Relaxed structures from a DFT study of an adlayer of atomic I on Al/Cu-terminated θ-CuAl2(101)

They can include metastable forms and reference structures, such as a clean host or a free molecule. Learned potentials proposed many of the starting structures, and made any amorphous part.

A slab (Al48Cu24I12), relaxed in rev-vdW-DF2 with the first 30 atoms held:
84
Lattice="12.0884 0 0 -3.0221 11.6434 0 0 0 22.5" pbc="T T F"
Al 3.979 2.763 6
Al 10.023 2.763 6
Al 0.957 6.644 6
Al 7.001 6.644 6
Al -2.065 10.525 6
Al 3.979 10.525 6
Cu 0 1.254 6.348
Cu 6.044 1.254 6.348
Cu 3.022 5.135 6.348
Cu 9.066 5.135 6.348
Cu 0 9.016 6.348
Cu 6.044 9.016 6.348
Al 0.957 3.626 6.696
Al 7.001 3.626 6.696
Al 3.979 7.507 6.696
Al 10.023 7.507 6.696
Al 0.957 11.388 6.696
Al 7.001 11.388 6.696
Al 2.065 1.235 7.896
Al 8.11 1.235 7.896
Al -0.957 5.116 7.896
Al 5.088 5.116 7.896
Al 2.065 8.997 7.896
Al 8.11 8.997 7.896
Cu 3.022 3.607 8.244
Cu 9.066 3.607 8.244
Cu 0 7.488 8.244
Cu 6.044 7.488 8.244
Cu 3.022 11.369 8.244
Cu 9.066 11.369 8.244
Al 2.077 6.001 8.547
Al 5.093 9.854 8.55
Al 5.087 2.112 8.601
Al 11.135 2.11 8.614
Al 8.056 5.937 8.587
Al -0.952 9.829 8.573
Al 1.008 3.626 9.737
Al 3.992 7.429 9.805
Al 10.027 7.454 9.762
Al 6.984 11.34 9.791
Al 7.058 3.568 9.924
Al 1.046 11.314 9.91
Cu -0.01 5.943 10.082
Cu 3.04 9.824 10.077
Cu 3.012 2.045 10.241
Cu 9.127 2.089 10.212
Al 1.31 0.26 10.328
Cu 6.044 5.902 10.275
Cu 9.082 9.834 10.253
Al 7.04 8.297 10.43
Al 7.056 0.554 10.47
Al 3.918 4.414 10.508
Al 10.003 4.451 10.488
Al 0.967 8.306 10.486
Al 5.125 9.797 11.496
Al 5.12 2.034 11.592
Al 2.04 5.97 11.601
Al 8.155 5.959 11.686
Al -0.904 9.591 11.849
Cu -0.022 4.316 11.891
Cu 3.05 8.268 11.932
Cu 9.093 0.43 12.004
Cu 9.018 8.202 12.025
Al 1.121 2.195 12.093
Cu 3.129 0.319 12.189
Cu 5.853 4.349 12.248
Al 8.472 11.395 12.24
Al 5.16 6.998 12.356
Al 10.543 2.421 12.552
I 0.23 5.888 13.949
Al -1.72 7.851 13.962
Al 6.184 2.517 14.06
I 7.926 4.68 14.121
I 4.034 5.346 14.146
I 6.405 8.395 14.19
Al 0.096 10.318 14.24
I 7.846 0.472 14.276
I 2.575 1.945 14.255
I 2.487 9.082 14.269
I 9.085 10.781 14.709
I 10.832 2.635 15.165
I 9.802 7.306 16.389
I 5.553 2.637 16.526
I 0.229 10.704 16.765

A slab (Al48Cu24I12), relaxed in rev-vdW-DF2 with the first 30 atoms held:
84
Lattice="12.0884 0 0 -3.0221 11.6434 0 0 0 22.5" pbc="T T F"
Al 3.979 2.763 6
Al 10.023 2.763 6
Al 0.957 6.644 6
Al 7.001 6.644 6
Al -2.065 10.525 6
Al 3.979 10.525 6
Cu 0 1.254 6.348
Cu 6.044 1.254 6.348
Cu 3.022 5.135 6.348
Cu 9.066 5.135 6.348
Cu 0 9.016 6.348
Cu 6.044 9.016 6.348
Al 0.957 3.626 6.696
Al 7.001 3.626 6.696
Al 3.979 7.507 6.696
Al 10.023 7.507 6.696
Al 0.957 11.388 6.696
Al 7.001 11.388 6.696
Al 2.065 1.235 7.896
Al 8.11 1.235 7.896
Al -0.957 5.116 7.896
Al 5.088 5.116 7.896
Al 2.065 8.997 7.896
Al 8.11 8.997 7.896
Cu 3.022 3.607 8.244
Cu 9.066 3.607 8.244
Cu 0 7.488 8.244
Cu 6.044 7.488 8.244
Cu 3.022 11.369 8.244
Cu 9.066 11.369 8.244
Al 11.081 2.046 8.548
Al 5.043 2.068 8.593
Al 2.12 6 8.613
Al 8.173 6.01 8.588
Al -0.97 9.826 8.604
Al 5.039 9.846 8.579
Al 0.909 3.537 9.734
Al 6.99 3.542 9.722
Al 0.926 11.375 9.684
Al 7.004 11.281 9.835
Al 4.082 7.461 9.877
Al 10.11 7.436 9.967
Cu 9.06 2.049 10.127
Cu 0.074 5.923 10.146
Cu 6.119 5.944 10.089
Cu 2.974 2.079 10.159
Cu 2.999 9.768 10.194
Cu 9.096 9.767 10.166
Al 10.098 4.503 10.393
Al 0.934 0.482 10.474
Al 6.999 0.49 10.491
Al 4.016 4.503 10.515
Al 7.091 8.283 10.541
Al 1.019 8.232 10.568
Al 11.068 1.862 11.64
Al 5.064 1.956 11.635
Al 8.168 5.989 11.633
Al 5.184 9.847 11.588
Al -0.974 9.712 11.743
Al 2.052 5.955 11.773
Cu 6.135 4.266 11.888
Cu 2.922 0.488 12.026
Cu 0.044 4.226 11.96
Cu 8.974 0.548 12.101
Al 8.416 3.196 12.222
Cu 3.307 8.115 12.18
Cu 9.167 8.239 12.217
Al 1.672 10.51 12.167
Al 2.181 3.047 12.354
Al 10.523 0.232 13.981
I 10.462 3.773 13.964
Al 3.921 6.487 14.042
I 1.23 0.896 14.104
I 7.169 1.702 14.08
I 6.554 5.633 14.066
I 7.497 9.225 14.138
I 0.726 6.507 14.297
I 2.933 9.83 14.311
Al -1.671 7.905 14.374
I 3.376 3.793 14.679
I -0.652 9.694 15.95
I 9.401 6.437 16.287
I 10.203 0.696 16.469
I 4.128 7.17 16.527

A slab (Al48Cu24I12), relaxed in rev-vdW-DF2 with the first 30 atoms held:
84
Lattice="12.0884 0 0 -3.0221 11.6434 0 0 0 22.5" pbc="T T F"
Al 3.979 2.763 6
Al 10.023 2.763 6
Al 0.957 6.644 6
Al 7.001 6.644 6
Al -2.065 10.525 6
Al 3.979 10.525 6
Cu 0 1.254 6.348
Cu 6.044 1.254 6.348
Cu 3.022 5.135 6.348
Cu 9.066 5.135 6.348
Cu 0 9.016 6.348
Cu 6.044 9.016 6.348
Al 0.957 3.626 6.696
Al 7.001 3.626 6.696
Al 3.979 7.507 6.696
Al 10.023 7.507 6.696
Al 0.957 11.388 6.696
Al 7.001 11.388 6.696
Al 2.065 1.235 7.896
Al 8.11 1.235 7.896
Al -0.957 5.116 7.896
Al 5.088 5.116 7.896
Al 2.065 8.997 7.896
Al 8.11 8.997 7.896
Cu 3.022 3.607 8.244
Cu 9.066 3.607 8.244
Cu 0 7.488 8.244
Cu 6.044 7.488 8.244
Cu 3.022 11.369 8.244
Cu 9.066 11.369 8.244
Al 11.102 2.035 8.549
Al 2.052 5.987 8.533
Al 5.079 2.088 8.57
Al 8.135 5.986 8.638
Al -0.95 9.864 8.579
Al 5.088 9.873 8.594
Al 1.001 3.511 9.726
Al 3.982 7.479 9.737
Al 7.018 3.574 9.791
Al 10.058 7.532 9.809
Al 0.971 11.334 9.77
Al 7.042 11.326 9.861
Cu -0.044 5.964 10.125
Cu 3.047 2.049 10.197
Cu 9.062 2.027 10.199
Cu 6.081 5.986 10.203
Cu 3.03 9.847 10.178
Cu 9.096 9.817 10.227
Al 10.374 4.123 10.282
Al 4.136 4.351 10.445
Al 7.02 0.568 10.457
Al 0.921 8.335 10.454
Al 1.038 0.463 10.559
Al 7.055 8.287 10.568
Al 2.107 5.893 11.35
Al 5.081 9.709 11.623
Al 11.257 1.917 11.706
Al 5.162 1.988 11.659
Al -0.879 9.807 11.659
Cu 0.235 4.274 11.908
Cu 2.981 8.128 11.926
Cu 6.227 4.469 12.036
Cu 3.157 0.43 12.067
Cu 9.118 0.409 12.081
Al 10.161 6.011 12.097
Cu 8.985 8.152 12.103
Al 8.544 3.711 12.161
Al 2.34 3.146 12.42
Al 2.075 10.621 12.441
Al 4.627 6.334 12.501
Al 7.848 10.358 12.729
Al 7.639 6.269 13.201
I 4.346 11.214 13.923
I 9.835 2.358 14.082
I 6.031 2.813 14.056
I -0.333 5.492 14.109
I -1.616 9.014 14.114
I 1.868 1.253 14.233
I 1.953 8.605 14.26
I 3.226 4.914 14.435
I 5.716 7.793 14.488
I 7.675 10.795 15.41
I 8.342 5.525 15.644
I 5.213 0.333 16.397

A slab (Al48Cu24I12), relaxed in rev-vdW-DF2 with the first 30 atoms held:
84
Lattice="12.0884 0 0 -3.0221 11.6434 0 0 0 22.5" pbc="T T F"
Al 3.979 2.763 6
Al 10.023 2.763 6
Al 0.957 6.644 6
Al 7.001 6.644 6
Al -2.065 10.525 6
Al 3.979 10.525 6
Cu 0 1.254 6.348
Cu 6.044 1.254 6.348
Cu 3.022 5.135 6.348
Cu 9.066 5.135 6.348
Cu 0 9.016 6.348
Cu 6.044 9.016 6.348
Al 0.957 3.626 6.696
Al 7.001 3.626 6.696
Al 3.979 7.507 6.696
Al 10.023 7.507 6.696
Al 0.957 11.388 6.696
Al 7.001 11.388 6.696
Al 2.065 1.235 7.896
Al 8.11 1.235 7.896
Al -0.957 5.116 7.896
Al 5.088 5.116 7.896
Al 2.065 8.997 7.896
Al 8.11 8.997 7.896
Cu 3.022 3.607 8.244
Cu 9.066 3.607 8.244
Cu 0 7.488 8.244
Cu 6.044 7.488 8.244
Cu 3.022 11.369 8.244
Cu 9.066 11.369 8.244
Al -0.963 9.857 8.549
Al 5.014 2.078 8.594
Al 11.173 2.121 8.614
Al 2.079 6.007 8.551
Al 8.092 5.962 8.572
Al 5.08 9.87 8.576
Al 6.976 3.545 9.729
Al 1.002 3.698 9.806
Al 10.011 7.417 9.787
Al 7.047 11.327 9.823
Al 0.933 11.353 9.766
Al 4.025 7.463 9.881
Cu 9.059 9.79 10.07
Cu 9.098 2.013 10.163
Cu 2.932 2.11 10.22
Cu 6.068 5.917 10.152
Cu 0.03 5.991 10.222
Cu 3.067 9.865 10.202
Al 10.114 4.439 10.421
Al 1.032 8.364 10.377
Al 0.923 0.475 10.504
Al 7.054 0.604 10.457
Al 4.062 4.43 10.506
Al 7.04 8.272 10.514
Al 5.092 2.049 11.529
Al 2.169 5.999 11.498
Al -0.926 9.816 11.463
Al 5.191 9.852 11.513
Al 11.159 2.098 11.579
Al 8.148 5.934 11.576
Cu 3.067 0.414 12.014
Cu 9.16 8.223 11.964
Cu 9.098 0.397 12.149
Cu 6.16 4.263 12.051
Cu 2.924 8.337 12.103
Al 8.367 3.215 12.176
Cu -0.062 4.445 12.157
Al 1.627 2.541 12.349
Al -0.671 7.158 12.349
Al 2.218 10.93 12.32
I 2.187 4.727 13.978
I 5.016 7.728 14.047
I 1.029 8.436 14.123
I 8.639 9.477 14.12
Al 6.028 10.41 14.185
I 9.569 2.005 14.292
I 10.418 5.599 14.284
I 2.093 0.914 14.428
I 3.183 11.528 14.675
I 5.925 3.956 14.755
Al 5.564 6.133 16.198
I 6.222 10.71 16.739
I 7.725 6.735 17.283
I 3.49 6.032 17.59

A slab (Al48Cu24I12), relaxed in rev-vdW-DF2 with the first 30 atoms held:
84
Lattice="12.0884 0 0 -3.0221 11.6434 0 0 0 22.5" pbc="T T F"
Al 3.979 2.763 6
Al 10.023 2.763 6
Al 0.957 6.644 6
Al 7.001 6.644 6
Al -2.065 10.525 6
Al 3.979 10.525 6
Cu 0 1.254 6.348
Cu 6.044 1.254 6.348
Cu 3.022 5.135 6.348
Cu 9.066 5.135 6.348
Cu 0 9.016 6.348
Cu 6.044 9.016 6.348
Al 0.957 3.626 6.696
Al 7.001 3.626 6.696
Al 3.979 7.507 6.696
Al 10.023 7.507 6.696
Al 0.957 11.388 6.696
Al 7.001 11.388 6.696
Al 2.065 1.235 7.896
Al 8.11 1.235 7.896
Al -0.957 5.116 7.896
Al 5.088 5.116 7.896
Al 2.065 8.997 7.896
Al 8.11 8.997 7.896
Cu 3.022 3.607 8.244
Cu 9.066 3.607 8.244
Cu 0 7.488 8.244
Cu 6.044 7.488 8.244
Cu 3.022 11.369 8.244
Cu 9.066 11.369 8.244
Al 2.085 5.989 8.529
Al 5.119 2.109 8.623
Al 11.036 2.059 8.603
Al 8.08 5.954 8.582
Al -0.933 9.878 8.566
Al 5.138 9.912 8.563
Al 0.939 3.54 9.742
Al 4.008 7.468 9.739
Al 10.008 7.475 9.684
Al 0.985 11.32 9.811
Al 7.052 3.599 9.858
Al 7.079 11.363 10.004
Cu 0.042 5.967 10.051
Cu 3.022 9.812 10.121
Cu 9.133 9.836 10.124
Cu 3.001 2.024 10.17
Cu 6.068 5.955 10.25
Cu 9.016 2.026 10.309
Al 4.093 4.386 10.365
Al 7.026 0.448 10.486
Al 10.099 4.422 10.477
Al 7.085 8.341 10.471
Al 0.951 8.416 10.529
Al 0.971 0.504 10.563
Al 2.174 5.934 11.407
Al 8.204 5.978 11.535
Al 5.052 9.688 11.48
Al 5.044 1.928 11.606
Al 11.29 2.191 11.625
Al -0.97 9.902 11.824
Cu 0.146 4.446 11.95
Cu 3.088 8.137 11.942
Cu 9.125 8.191 11.935
Cu 3.073 0.507 12.134
Cu 5.953 4.307 12.112
Al -0.817 7.006 12.13
Al 2.259 3.163 12.296
Cu 9.552 0.842 12.486
Al 7.564 2.333 12.454
Al 5.052 6.764 12.536
I 6.117 10.338 13.745
I 8.118 4.614 13.886
I 3.974 4.308 14.11
Al 1.288 11.454 14.112
I 2.309 8.988 14.231
I -2.189 9.171 14.213
I -0.065 5.721 14.278
I 1.255 1.708 14.395
I 6.54 1.307 14.824
Al 10.571 1.479 14.766
I 5.866 7.222 15.035
I 10.058 3.318 16.521
I 0.503 11.34 16.572
I 7.933 11.297 16.61

A slab (Al48Cu24I12), relaxed in rev-vdW-DF2 with the first 30 atoms held:
84
Lattice="12.0884 0 0 -3.0221 11.6434 0 0 0 22.5" pbc="T T F"
Al 3.979 2.763 6
Al 10.023 2.763 6
Al 0.957 6.644 6
Al 7.001 6.644 6
Al -2.065 10.525 6
Al 3.979 10.525 6
Cu 0 1.254 6.348
Cu 6.044 1.254 6.348
Cu 3.022 5.135 6.348
Cu 9.066 5.135 6.348
Cu 0 9.016 6.348
Cu 6.044 9.016 6.348
Al 0.957 3.626 6.696
Al 7.001 3.626 6.696
Al 3.979 7.507 6.696
Al 10.023 7.507 6.696
Al 0.957 11.388 6.696
Al 7.001 11.388 6.696
Al 2.065 1.235 7.896
Al 8.11 1.235 7.896
Al -0.957 5.116 7.896
Al 5.088 5.116 7.896
Al 2.065 8.997 7.896
Al 8.11 8.997 7.896
Cu 3.022 3.607 8.244
Cu 9.066 3.607 8.244
Cu 0 7.488 8.244
Cu 6.044 7.488 8.244
Cu 3.022 11.369 8.244
Cu 9.066 11.369 8.244
Al 5.051 9.838 8.544
Al 5.062 2.072 8.589
Al 11.115 2.091 8.553
Al 2.064 5.993 8.605
Al 8.143 5.986 8.554
Al -0.933 9.881 8.599
Al 6.983 3.567 9.7
Al 6.971 11.318 9.748
Al 0.929 3.595 9.754
Al 10.033 7.466 9.769
Al 4.045 7.444 9.888
Al 1.008 11.325 9.974
Cu 6.13 5.919 10.099
Cu 9.076 9.843 10.15
Cu 3.077 2.069 10.212
Cu 9.073 2.08 10.159
Cu 3.039 9.778 10.16
Cu 0.046 6.052 10.27
Al 1.031 0.564 10.419
Al 10.146 4.427 10.437
Al 7.022 0.518 10.508
Al 4.132 4.461 10.467
Al 7.057 8.271 10.473
Al 1.052 8.374 10.473
Al 11.196 2.011 11.519
Al 5.155 9.834 11.452
Al 5.24 2.111 11.646
Al 8.221 5.908 11.553
Al 2.172 5.971 11.631
Al -0.942 9.78 11.579
Cu 9.158 0.468 12
Cu 0.134 4.401 12.023
Cu 6.213 4.361 12.042
Cu 9.116 8.214 12.003
Cu 2.875 0.589 12.168
Al 8.232 3.032 12.324
Al 2.368 3.276 12.309
Cu 3.459 8.235 12.263
Al 8.311 10.87 12.319
Al -0.897 6.919 12.615
I 5.132 6.105 13.656
I 4.937 0.283 13.976
I 10.982 3.229 13.989
I 1.575 7.765 13.986
Al 4.973 9.286 14.121
I 7.688 8.88 14.242
I -1.857 11.583 14.163
I 8.612 0.4 14.525
I 2.645 3.544 15.11
I -1.673 6.617 15.149
Al 4.593 2.006 16.004
I 6.643 3.409 16.338
I 4.316 8.872 16.543
I 3.734 0.631 17.895

A slab (Al48Cu24I13), relaxed in rev-vdW-DF2 with the first 30 atoms held:
85
Lattice="12.0884 0 0 -3.0221 11.6434 0 0 0 22.5" pbc="T T F"
Al 3.979 2.763 6
Al 10.023 2.763 6
Al 0.957 6.644 6
Al 7.001 6.644 6
Al -2.065 10.525 6
Al 3.979 10.525 6
Cu 0 1.254 6.348
Cu 6.044 1.254 6.348
Cu 3.022 5.135 6.348
Cu 9.066 5.135 6.348
Cu 0 9.016 6.348
Cu 6.044 9.016 6.348
Al 0.957 3.626 6.696
Al 7.001 3.626 6.696
Al 3.979 7.507 6.696
Al 10.023 7.507 6.696
Al 0.957 11.388 6.696
Al 7.001 11.388 6.696
Al 2.065 1.235 7.896
Al 8.11 1.235 7.896
Al -0.957 5.116 7.896
Al 5.088 5.116 7.896
Al 2.065 8.997 7.896
Al 8.11 8.997 7.896
Cu 3.022 3.607 8.244
Cu 9.066 3.607 8.244
Cu 0 7.488 8.244
Cu 6.044 7.488 8.244
Cu 3.022 11.369 8.244
Cu 9.066 11.369 8.244
Al 2.06 5.957 8.528
Al 5.096 2.074 8.56
Al 11.159 2.105 8.612
Al 8.142 5.994 8.591
Al 5.069 9.849 8.553
Al -0.966 9.852 8.572
Al 6.959 11.335 9.744
Al 6.982 3.588 9.771
Al 3.976 7.447 9.764
Al 0.94 11.295 9.792
Al 1.041 3.557 9.897
Al 10.122 7.456 9.923
Cu 3.091 2.073 10.148
Cu 3.034 9.839 10.148
Cu 9.068 9.847 10.103
Cu 9.119 2.129 10.209
Cu 0.09 5.896 10.169
Cu 6.084 6.006 10.178
Al 7.07 0.595 10.441
Al 4.117 4.377 10.443
Al 7.03 8.367 10.432
Al 1.121 0.55 10.456
Al 10.205 4.466 10.485
Al 0.979 8.291 10.516
Al 2.198 6.024 11.427
Al 5.121 2.022 11.619
Al 11.248 2.03 11.59
Al 8.215 6.035 11.559
Al 5.117 9.743 11.597
Al -0.906 9.809 11.597
Cu 3.165 0.424 12.014
Cu 9.154 0.459 11.972
Cu 3.14 8.228 12.021
Cu 9.075 8.415 12.023
Cu 6.179 4.584 12.055
Cu 0.113 4.241 12.241
Al 8.4 3.315 12.273
Al 2.341 10.868 12.322
Al 8.341 10.94 12.306
Al 5.159 6.937 12.935
I 2.389 4.659 13.634
I -0.984 6.246 13.875
I 4.662 11.256 14.007
I 5.757 3.086 14.084
I 7.679 7.827 14.072
I 1.662 9.02 14.118
Al 0.02 2.262 14.179
I 2.605 1.059 14.419
I 9.317 3.016 14.735
I 8.368 11.347 15.042
I 4.663 6.732 15.557
Al -0.772 5.811 16.479
I 0.424 3.392 16.68
I 9.055 5.803 17.56
I 0.866 7.367 17.557

A slab (Al48Cu24I13), relaxed in rev-vdW-DF2 with the first 30 atoms held:
85
Lattice="12.0884 0 0 -3.0221 11.6434 0 0 0 22.5" pbc="T T F"
Al 3.979 2.763 6
Al 10.023 2.763 6
Al 0.957 6.644 6
Al 7.001 6.644 6
Al -2.065 10.525 6
Al 3.979 10.525 6
Cu 0 1.254 6.348
Cu 6.044 1.254 6.348
Cu 3.022 5.135 6.348
Cu 9.066 5.135 6.348
Cu 0 9.016 6.348
Cu 6.044 9.016 6.348
Al 0.957 3.626 6.696
Al 7.001 3.626 6.696
Al 3.979 7.507 6.696
Al 10.023 7.507 6.696
Al 0.957 11.388 6.696
Al 7.001 11.388 6.696
Al 2.065 1.235 7.896
Al 8.11 1.235 7.896
Al -0.957 5.116 7.896
Al 5.088 5.116 7.896
Al 2.065 8.997 7.896
Al 8.11 8.997 7.896
Cu 3.022 3.607 8.244
Cu 9.066 3.607 8.244
Cu 0 7.488 8.244
Cu 6.044 7.488 8.244
Cu 3.022 11.369 8.244
Cu 9.066 11.369 8.244
Al 5.088 2.085 8.544
Al 5.059 9.855 8.549
Al 11.162 2.095 8.625
Al 2.07 5.969 8.56
Al 8.122 5.987 8.56
Al -0.984 9.852 8.566
Al 0.944 11.306 9.741
Al 6.97 3.586 9.761
Al 3.98 7.478 9.792
Al 6.955 11.324 9.784
Al 1.05 3.56 9.861
Al 10.096 7.444 9.871
Cu 3.081 2.072 10.134
Cu 6.035 5.992 10.137
Cu 9.123 2.118 10.189
Cu 0.091 5.893 10.192
Cu 3.02 9.832 10.156
Cu 9.069 9.829 10.153
Al 7.07 0.598 10.415
Al 6.998 8.354 10.428
Al 1.084 0.559 10.484
Al 4.003 4.423 10.506
Al 10.256 4.411 10.477
Al 0.998 8.24 10.557
Al 8.204 5.962 11.414
Al -0.886 9.826 11.503
Al 5.141 2.064 11.563
Al 2.171 5.951 11.588
Al 5.115 9.795 11.588
Al 11.234 1.97 11.703
Cu 3.211 0.411 11.957
Cu 9.118 0.559 12.022
Cu 6.127 4.59 12.011
Cu 3.127 8.227 12.046
Cu 8.961 8.288 12.052
Cu 0.14 4.116 12.193
Al 8.41 3.313 12.316
Al 8.211 10.831 12.307
Al 2.365 10.888 12.33
Al 4.979 6.78 12.879
I -1.379 7.347 13.806
I 7.079 8.32 13.941
I 5.971 3.132 14.077
I 1.698 5.018 14.078
I 4.67 11.454 14.054
I 1.851 9.103 14.236
I 2.844 1.161 14.34
Al 0.394 2.363 14.313
I 9.616 3.682 14.93
I 8.505 11.448 14.899
I 4.521 6.48 15.514
Al 10.108 6.155 16.092
I 0.628 2.736 16.893
I 8.036 6.534 17.409
I 0.096 6.667 17.397
